Simulation summary

Within GGA-PBEsol, a W dopant on a Nb site in ZrNbRuC (P6̄m2) (on 1 of 8 sublattice sites) is found to have a density of states N(E) averaged over approximately E_F ± 0.4 eV of 0.610 states/eV per atom. Within GGA-PBEsol, an Al dopant on a Ga site (site 1 of 3) in Ca₂IrPd₃Ga₄ (C222) (on 1 of 12 sublattice sites) is found to have a density of states N(E) averaged over approximately E_F ± 0.4 eV of 0.434 states/eV per atom. Within GGA-PBEsol, Ge substituting for Si in BaRh4Si4 (I4/m) (1 in 12) is found to have a density of states N(E) averaged over approximately E_F ± 0.4 eV of 0.358 states/eV per atom. Within HSEsol, ordered MoAs₀.₂₅P₀.₇₅ (Pm) is found to have a density of states N(E) averaged over approximately E_F ± 0.4 eV of 0.371 states/eV per atom and a mixing enthalpy with respect to Pnma MoAs and Pnma MoP of 9.887 meV/atom. A neutral W vacancy (site 2 of 2) in hP16-WB₃ (cell size N_atoms = 48) was studied in mBEEF, where its density of states N(E) averaged over approximately E_F ± 0.4 eV equals 0.142 states/eV per atom. Within HSEsol, a neutral S vacancy (site 4 of 4) in HfZrNb₂S₈ (C2/m) (cell size N_atoms = 24) is found to have a density of states N(E) averaged over approximately E_F ± 0.4 eV of 0.406 states/eV per atom. Within HSE, Lu substituting for U in URuSi (Pnma) (1 in 8) (remark: doubtful: the cells may be in different spin or electronic states, so their differences needn't come from the stated change) is found to have a density of states N(E) averaged over approximately E_F ± 0.4 eV of 0.372 states/eV per atom. Within GGA-PBEsol, Au8Ag3In2 (Cmmm) is found to have a density of states N(E) averaged over approximately E_F ± 0.4 eV of 0.302 states/eV per atom.